Computed values

interstitial F in a non-crystalline In-Ga-Zn mixed oxide (In:Ga:Zn = 1:3:6 by moles of metal), -1 charge state, F as fluoride coordinated to three Zn atoms at 2.00, 2.14 and 2.30 Å by r²SCAN (remark: a learned potential made the glass) => highest harmonic LVM wavenumber of the defect in a rigid host 365 cm-1, Bader charge of that F -0.80 e
polar o-Hf0.5Zr0.5O2 with 3.12% of the cations replaced by Ca and 1.56% of the O sites left vacant as compensation, (001)-oriented film, ε = -3% (biaxial), one Zr16Hf15CaO63 special quasirandom structure, monodomain, x1 along the long cell axis, x3 along P referenced to fluorite by LDA (remark: not checked against measurements) => C11 457 GPa, C22 388 GPa, C33 439 GPa, C23 166 GPa, C13 169 GPa, C12 239 GPa
nickel monoaluminide (Pm-3m, cubic), Ta_Al center by optB86b-vdW on r2SCAN geometries (remark: not checked against measurements) => Ta impurity formation energy, referenced to bulk Ta and bulk Al 1.30 eV
zirconium carbide (Fm-3m, cubic), decohesion between adjacent (211) planes, a cut that shares one atomic plane's atoms between the two sides, with C outermost on one side and Zr on the other by r²SCAN => longitudinal elastic constant normal to the plane 454 GPa
polar orthorhombic (Pca21) HfO2 with La on 12.5% of the cation sites and Mo on 6.25% of the cation sites, σ = 0, Hf26La4Mo2O64 SQS (one configuration), lowest path found for P reversal of 32 f.u., no constraint on the path by PBEsol (remark: not checked against measurements; the path passes a structure below both polar states) => polarization switching barrier 15.2 meV per formula unit
manganese cluster (n = 4) on a bare TaN(100) substrate in the distorted cubic phase, most stable cluster geometry obtained, surface reaction not included by PBEsol (remark: the same calculation in r2SCAN+rVV10 missed its lab check; rests on an intact structure that is metastable against reacting with the surface; a soft, vacancy-free slab, unlike the real crystal) => per-atom dissociation energy of the supported cluster into isolated adatoms 0.72 eV, detachment energy of one atom to an isolated adatom 1.19 eV, per-atom atomisation energy of the adsorbed cluster into gas-phase atoms, leaving the clean slab 3.25 eV, reaction energy for dissociation into adsorbed fragments of 2 and 2 atoms 1.03 eV
Mo(110)-(2×1) with 0.5 ML of O in threefold hollow sites, C atom (bonded to H, O and C, and to 2 Mo of the surface) of intact adsorbed butanal, at a coverage of 0.89/nm² by r2SCAN ΔSCF on r2SCAN+rVV10 geometries (remark: not checked against measurements) => core-level C 1s binding-energy shift (relative to C bonded to H, O and C in gaseous butanal, after adding the adsorbate-free surface's work function) -3.73 eV, initial-state part of the C 1s shift (relative to C bonded to H, O and C in gaseous butanal, after adding the adsorbate-free surface's work function) 0.44 eV, final-state (screening) part of the C 1s shift (relative to C bonded to H, O and C in gaseous butanal, after adding the adsorbate-free surface's work function) -4.17 eV
a-HfO2 (6.7 OH/nm²), reaction O-H* + InMe3 → O-InMe2* + CH4 (InMe3 = trimethylindium), surface cell area 1.19 nm² by r2SCAN+rVV10 (remark: one patch of a glass that a learned potential made) => H–C separation at the saddle point for the bond that forms 1.40 Å, In–O separation at the saddle point for the bond that forms 2.20 Å, d_TS(O–H) of the bond cleaved in the reaction 1.23 Å, d_TS(In–C) of the bond cleaved in the reaction 2.45 Å, lower limit on the imaginary-mode wavenumber at the TS 1109 cm-1, zero-point energy of the transition state less that of the separated reactants -0.05 eV